DFT results

xenotime-type holmium(III) arsenate was studied in r²SCAN, where its rms displacement along one axis at 298 K (Ho) equals 0.063 Å, its rms displacement along one axis at 298 K (As) equals 0.061 Å and its rms displacement along one axis at 298 K (O) equals 0.089 Å.

Within r²SCAN + SOC, conduction electrons in As4 Cd1 In2 Si1 (I-42m) (remark: The undoped crystal's own electrons and holes change the coefficient by 10 μV/K or more up to 10¹⁸ per cm³ at 900 K, and the second set's often at heavier doping and lower temperature too. Those values hang on the gap, and on giving electrons and holes the same relaxation time. r2SCAN usually makes a gap too narrow. HSE06 gives these bands a gap of 0.94 eV) is found to have a Seebeck coefficient at 600 K (doping 1e+18 per cm³) of -220 μV/K and a Seebeck coefficient at 600 K (doping 1e+19 per cm³) of -84 μV/K.

Conduction electrons in Ag2 O11 Te4 (P-1) was studied in HSE06 + SOC, where its Seebeck coefficient at 900 K (doping 1e+18 per cm³) equals -689 μV/K, its Seebeck coefficient at 900 K (doping 1e+19 per cm³) equals -491 μV/K, its Seebeck coefficient at 900 K (doping 1e+20 per cm³) equals -295 μV/K and its Seebeck coefficient at 900 K (doping 1e+21 per cm³) equals -102 μV/K.

Cd1 Cs1 Te3 Y1 (Cmcm) was studied in r²SCAN+rVV10 (remark: without LO-TO splitting), where its top optical phonon equals 179 cm-1.

Cs2UO2Cl4 (caesium uranyl chloride) (C2/m) was studied in r²SCAN and r²SCAN+rVV10, where its electronic permittivity equals 2.87, its ionic permittivity equals 2.78, its refractive index equals 1.69, its birefringence equals 0.117, its reflectance below the gap equals 0.066 and its electronic polarisability equals 23.4 Å³ per formula unit. In the lab, it shows a refractive index of 1.695 (at 589 nm, greatest principal value).

Al2 O12 Si4 (P-1) was studied in r²SCAN+rVV10, where its highest phonon frequency equals 1221 cm-1, its highest longitudinal phonon frequency at gamma equals 1221 cm-1, its mean phonon frequency equals 544 cm-1, its Debye temperature of the mean phonon frequency equals 1044 K, its widest phonon gap equals 0 cm-1 and its zero point energy equals 101.2 meV/atom.

Within r²SCAN+rVV10, Sr3InP3 (Pnma) is found to have an isochoric specific heat at 298 K of 0.349 J/(g K).

Na4Al3Ge3O12Cl sodalite was studied in r²SCAN (remark: signs depend on the cell's orientation), where its piezoelectric stress coefficient (e14) equals 0.21 C/m².

Within r²SCAN + SOC, hole-type charge carriers in Cd1 Se4 Zn3 (P-43m) is found to have a Seebeck coefficient at 900 K (doping 1e+18 per cm³) of 686 μV/K, a Seebeck coefficient at 900 K (doping 1e+19 per cm³) of 488 μV/K, a Seebeck coefficient at 900 K (doping 1e+20 per cm³) of 296 μV/K and a Seebeck coefficient at 900 K (doping 1e+21 per cm³) of 139 μV/K.

Au1 Ba1 La1 S1 Se2 (Cmcm) was studied in r²SCAN+rVV10, where its mean phonon frequency (Ba) equals 81 cm-1, its mean phonon frequency (La) equals 112 cm-1, its mean phonon frequency (Au) equals 49 cm-1, its mean phonon frequency (Se) equals 128 cm-1 and its mean phonon frequency (S) equals 218 cm-1.

Hole-type charge carriers in Ba1 Ge2 S5 (Fd-3m) was studied in r²SCAN + SOC, where its Seebeck coefficient at 600 K (doping 1e+18 per cm³) equals 704 μV/K, its Seebeck coefficient at 600 K (doping 1e+19 per cm³) equals 505 μV/K, its Seebeck coefficient at 600 K (doping 1e+20 per cm³) equals 308 μV/K and its Seebeck coefficient at 600 K (doping 1e+21 per cm³) equals 126 μV/K.

CsCa(N3)3·H2O (P-1) was studied in r²SCAN, where its mean phonon frequency (Cs) equals 53 cm-1, its mean phonon frequency (Ca) equals 202 cm-1, its mean phonon frequency (O) equals 368 cm-1, its mean phonon frequency (N) equals 626 cm-1 and its mean phonon frequency (H) equals 1678 cm-1.